Calculated properties

According to HSE06-D3(BJ)//r²SCAN+rVV10, the reaction O-H* + HfCl4 → O-HfCl3* + HCl at a full inhibitor layer of tris(dimethylamino)(methyl)silane (bound by SiMe(NMe2)3 + H* → SiC5H15N2* + C2H7N; 1.4 per nm²), less one molecule per cell, on a-SiO2 (4.1 OH/nm²) (1.45 nm² cell) (remark: not checked against measurements; one patch of a glass that a learned potential made; the slab has a lower form) has an ETS relative to the separated reactants of -0.90 eV, an activation barrier from the adsorbed state of 0.64 eV, a TS energy on the inhibited surface relative to that on the uninhibited surface, each at its best site of -0.16 eV, a ΔE, separated reactants → adsorbed products of -1.24 eV and a reaction energy from the separated reactants to the separated products of -0.79 eV.